When I_i in PbNa2I4 [No. 65] is calculated with HSE06, the trap level Et − Ev (1+/0) is 1.33 eV, the donor ionization energy (1+/0) is 2.24 eV, the acceptor ionization energy (0/1−) is 2.22 eV and the trap depth Ec − Et (0/1−) is 1.34 eV. We ran r²SCAN on a (01-12)-oriented Cr3AlMn2Se8 surface [No. 166] (top layer a half layer of Mn, then 2 Se and 2 Cr, from the bulk band edges) and found that its VBM depth below vacuum is 5.71 eV. We ran r²SCAN on a (1 0 0)-oriented Y2OS2 surface [No. 14] (top layer S, then Y) and found that its calculated energy gap at the surface is 2.44 eV. When Sn_Ga in hexagonal GaP is calculated with r2SCAN with HSE06 band edges, the unpaired electron number in the q = +1 state is 0.00, the unpaired electron number in the q = 0 state is 1 and the unpaired electron number in the q = -1 state is 0.00.